Computed values

## Pu2C3-type Y2C3, Y 3d core level, reference: yttrium, in space group 194
r2SCAN meta-GGA results
binding energy from the Fermi level: 155.71 eV
binding energy shift: -0.09 eV
initial state part of the shift: -0.53 eV
screening part of the shift: 0.44 eV

## C15 ScCo2, Co 2p core level, reference: CoTe2, in space group 164
r2SCAN meta-GGA results
binding energy from the Fermi level: 778.31 eV
binding energy shift: 0.25 eV
initial state part of the shift: 0.75 eV
screening part of the shift: -0.49 eV